In₃ScSe₆ (P3m1, #156) | r2SCAN+rVV10 | E_form: -0.99 eV/atom
CaCoCrSe₆W (P3m1, #156) | r2SCAN meta-GGA | volume: 21.3 Å^3/atom
CoIr₂S₅ (Pmn2₁, #31) | r2SCAN+rVV10 | E_form: -0.48 eV/atom
(212) FeIrMn₂ surface (P4/mmm, #123) | r2SCAN meta-GGA | electron work function: 4.38 eV
ordered Hf₀.₁₂₅Ti₀.₈₇₅ (P6̄m2, #187) | r2SCAN meta-GGA | E_form: 0.03 eV/atom
Al₃F₂₀Li₅MgTi (Cmm2, #35) | HSE06 hybrid DFT | calculated VBM–CBM gap: 6.48 eV
N₄TiZr₂ (P4₁22, #91) | r2SCAN meta-GGA | magnetization M: 0.00 μB per atom
ScTa₃ (P4/nmm, #129) | r2SCAN meta-GGA | E_form: 0.03 eV/atom
GaF3 (P6322) | r2SCAN+U | calculated smallest direct gap: 6.10 eV; vs experiment: GaF3 (R-3c): band gap 9.8 eV
Al₃N₅NiSi (Pbam, #55) | r2SCAN meta-GGA | E_form: -1.14 eV/atom
Al₂AsMgSbSe₄ (P3m1, #156) | r2SCAN+rVV10 | magnetization M: 0.00 μB per atom
Cr₂CuO₆ (P4₂/mnm, #136) | r2SCAN+U+rVV10 | magnetization M: 0.11 μB per atom
IrMnNiScY (Cm, #8) | r2SCAN meta-GGA | calculated VBM–CBM gap: 0.00 eV
In₂Sn₅V₃ (C2/m, #12) | r2SCAN meta-GGA (remark: the magnetic order is undecided) | maximum local magnetic moment: 1.71 Bohr magnetons | μ_0M: 0.05 T | absolute value of the spin polarization at E_F: 7 % | ferromagnetic stabilization energy relative to the lowest competing magnetic order: -68 meV per magnetic atom
GaKMn₄Se₂ (P4/mmm, #123) | r2SCAN meta-GGA | maximum local magnetic moment: 4.02 Bohr magnetons | μ_0M: 0.00 T | ferromagnetic stabilization energy relative to the lowest competing magnetic order: -283 meV per magnetic atom
Fe5Rh8Si3 (Pm-3m) | r2SCAN meta-GGA (remark: the magnetic order is undecided) | maximum local magnetic moment: 3.35 Bohr magnetons | μ_0M: 1.19 T | absolute value of the spin polarization at E_F: 54 %